First-principles data

Crystal, Symmetry, Case, observed, Theory, Remark, Result
Pu-Pb compound PuPb2, "I41/amd, no. 141", -, -, r²SCAN, -, volume 28.9 Å³/atom
CdTl2GePo4, I-42m, -, -, r²SCAN+rVV10, -, shear modulus 12 GPa; Young's modulus 32 GPa
Zn5In2S8 (zinc indium sulfide), "P2, no. 3", -, -, r²SCAN, -, net magnetic moment 0.00 μB/atom
Tc5Si3 (technetium silicide), "I4/mcm, no. 140", (100) surface plane, -, r²SCAN, -, work function 4.50 eV
Ca3ZnTe4 (calcium zinc telluride), "P-43m, no. 215", -, -, r²SCAN+rVV10, -, hydrostatic piezoelectric coefficient 0.0 pC/N; largest piezoelectric shear coefficient 29.95 pC/N; largest coupling of a shear thickness vibration 9.0 %
DyCl3 (dysprosium chloride), "Cmcm, no. 63", -, -, HSE, 4f levels left out, computed least direct gap 4.97 eV
CuAu-I-type MnPd, -, -, -, "r²SCAN, Reuss's bound at 300 K", -, Reuss bulk modulus at 300 K by r2SCAN 133.1 GPa
Ge2SeS, P21/m, (100) surface, -, r²SCAN, -, surface energy 0.14 J/m2
ErNi5B2 (erbium nickel boride), "Immm, no. 71", -, -, r²SCAN, -, formation energy -0.46 eV/atom
Cu2MgGeTe4, "I-42m, no. 121", -, -, "AMSET without the carriers' screening of phonons (r²SCAN's bands fitted to HSE06's, with spin-orbit coupling)", -, share of polar phonons in the pure crystal's scattering of electrons at 300 K 81 %; ratio of the best axis's peak power factor with electrons at 300 K by AMSET to the worst axis's at that doping 1.3; peak power factor with electrons at 300 K by AMSET along the best axis 22.1 μW/(cm K²); conductivity with 10¹⁹ electrons per cm³ at 300 K by AMSET 352 S/cm; mobility with 10¹⁹ electrons per cm³ at 300 K by AMSET 219 cm²/(V s)
CuHg2AlSe4 (copper mercury aluminum selenide), "I-4, no. 82", -, -, r²SCAN+rVV10, -, net magnetic moment 0.00 μB/atom
Ca2Pd3, Immm, (011) surface, -, r²SCAN+rVV10, -, work function 3.03 eV
CuGa2AsTe2, "I-4m2, no. 119", -, -, r²SCAN, -, lattice thermal conductivity in its best direction at 300 K by the Boltzmann equation in r2SCAN 15.33 W/(m K)
CuHg2InSe4, I-4, temperature: 300, -, HSE, k-mesh untested, lattice thermal conductivity in its best direction at 300 K by the Boltzmann equation in HSE06 1.30 W/(m K); mean lattice thermal conductivity with one isotope of each element at 300 K by the Boltzmann equation in HSE06 1.26 W/(m K); lattice thermal conductivity along a at 300 K by the Boltzmann equation in HSE06 1.23 W/(m K); lattice thermal conductivity along b at 300 K by the Boltzmann equation in HSE06 1.23 W/(m K); lattice thermal conductivity along c at 300 K by the Boltzmann equation in HSE06 1.30 W/(m K)
CdP4O11, "P-1, no. 2", "element: O, site: O3", -, the Bethe-Salpeter equation for an X-ray absorption spectrum (on r²SCAN's bands), at one of O's 22 sites, cross-section at the first peak of the O K edge by the Bethe-Salpeter equation 2.73 Mb
Sc3NiSi3, C2/m, -, -, r²SCAN, -, shear modulus 77 GPa; Young's modulus 191 GPa
Mg2CdZn2S5, I-4m2, -, -, DD-r²SCANH with spin-orbit coupling, -, excess of the least direct gap over the band gap by DD-r2SCANH 0.00 eV
Hf-Nb-Mn compound Hf2NbMn3, "P63/mmc, no. 194", -, -, r²SCAN, -, density 10.13 g/cm³; energy above competing phases 27 meV/atom; cohesive energy 4.92 eV/atom; states at Fermi level 0.80 per eV per atom
MgCr4S8 (magnesium chromium sulfide), "F-43m, no. 216", -, -, r²SCAN, -, density 3.32 g/cm³; energy above competing phases 81 meV/atom; cohesive energy 4.02 eV/atom; states at Fermi level 0.22 per eV per atom
orthorhombic MgGeN2, "Pna21, no. 33", -, -, Boltzmann equation in r²SCAN, -, "share of the lattice thermal conductivity that is tunnelling between modes at 300 K by the Boltzmann equation in r2SCAN 0.00 %; ratio of the best direction's lattice thermal conductivity to the worst's at 300 K by the Boltzmann equation in r2SCAN 1.08; lattice thermal conductivity in r2SCAN at 300 K in the worst direction 62.63 W/(m K); mean width of the phonons, as a share of their frequency, at 300 K by the Boltzmann equation in r2SCAN 0.40 %; mean lattice thermal conductivity at 300 K by the Boltzmann equation in r2SCAN 65.48 W/(m K)"
NdAlO3 perovskite, "R-3c, no. 167", -, "formation enthalpy -1794.1 kJ/mol (perovskite, 298 K)", r²SCAN, -, formation energy -3.60 eV/atom
Nd2O2(CO3), "Cmcm, no. 63", -, -, r²SCAN, -, volume 13.6 Å³/atom
Mg-Cu-Al compound Mg3Cu4Al2, "C2/m, no. 12", -, -, r²SCAN, -, "spin polarisation of the current, negative for the minority spin 0.00 %; lowest plasma frequency of any direction 4.60 eV; highest plasma frequency of any direction 5.04 eV; resistivity times mean free path 16.8 10⁻¹⁶ Ω m²; resistivity times mean free path, along the best axis 16.0 10⁻¹⁶ Ω m²; resistivity times mean free path, along the worst axis 17.8 10⁻¹⁶ Ω m²"
Mg2TaN3, Cmc21, -, -, phonons at Γ and the response to a field (r²SCAN+rVV10), -, "static permittivity, as AMSET was given it 9.2; polar phonon's effective energy 87 meV"